Computed values

r2SCAN+rVV10 predicts that the (110) InAc3S6 surface in #36 has an E_surf of 0.70 J m-2.
r2SCAN+rVV10 gives the (110) Mg2PN3 surface in #36 an E_surf of 2.07 J m-2.
r²SCAN predicts that YCu2Si2 in I4/mmm has a bulk modulus of 125 GPa.
r²SCAN gives AlAuMg2 in #63 a density of 6.12 g/cm³, a cohesive energy of 2.98 eV/atom and a N(E_F) of 0.29 per eV per atom.
r2SCAN+rVV10 gives Zr3Li4O8 in #12 a volume of 11.0 Å³ per atom.
r2SCAN+rVV10 predicts that InAlN2 in Pna21 has a bulk modulus of 177 GPa.
GGA-PBEsol gives the (112) Nb2TaB4 surface in #71 an E_surf of 3.03 J m-2.
HSE predicts that double perovskite BiLuSr2O6 has a theoretical band gap of 3.67 eV.
r²SCAN predicts that AlZn2CuSe4 in #121 has a ΔE_f of -0.80 eV/atom.
r²SCAN gives Be31ZnO32 in #42 a density of 3.06 g/cm³, an E_compound − E_competing phases of 31 meV atom⁻¹ and a cohesive energy of 6.19 eV/atom.
r²SCAN gives Ti4Nb3Al9 in P4/mmm a shear modulus of 73 GPa and an E-modulus of 185 GPa.
r²SCAN predicts that CdPd2ScY4 in #140 has a magnetization M of 0.12 μB per atom.
r²SCAN gives the (100) surface of Hf3HgC in Cmcm (slab: large) a r²SCAN ΔE_ads(H) of -1.33 eV.
r²SCAN gives Ni2MgBa in #51 a bulk modulus of 38 GPa.
r2SCAN+rVV10 predicts that ReNb15In16O48 in #146 has a density of 5.33 g/cm³, an E_compound − E_competing phases of 124 meV atom⁻¹, a cohesive energy of 5.86 eV/atom and a N(E_F) of 0.05 per eV per atom.
r²SCAN gives the (112) Nb7Ta surface in #139 an E_surf of 2.43 J m-2.
r²SCAN gives Hf4CdN3 in #194 a ΔE_f of -1.45 eV/atom.
r2SCAN+rVV10 gives chalcopyrite ZnSiP2 an elongation of the Wulff shape of 1.03, a flatness of the equilibrium crystal habit of 1, a Wulff area ratio A_{hkl}/A_total for the dominant form of 48 %, an average surface energy of the equilibrium crystal shape of 1.18 J m-2, a nanoparticle formation energy (size 5 nm) of -0.219 eV/atom and an equilibrium morphology sphericity of 0.938.
r²SCAN predicts that the (011) NbGdCaBaO6 surface in #16 has an E_surf of 1.03 J m-2.
r²SCAN gives the (01-12) AlCo8Zr3 surface in #160 an E_surf of 2.43 J m-2.
r²SCAN predicts that the (0001) Fe3Sc2Si surface in #194 has an electron work function of 3.40 eV.
r²SCAN gives CuHf2Si2 in #12 a density of 10.03 g/cm³, an E_compound − E_competing phases of 9 meV atom⁻¹, a cohesive energy of 5.91 eV/atom and a N(E_F) of 0.36 per eV per atom.
r²SCAN predicts that La2Ni2Sn in Immm has a magnetization M of 0.00 μB per atom.
r²SCAN gives AlCuTi in #38 a density of 5.28 g/cm³, an E_compound − E_competing phases of 35 meV atom⁻¹, a cohesive energy of 4.42 eV/atom and a N(E_F) of 0.42 per eV per atom.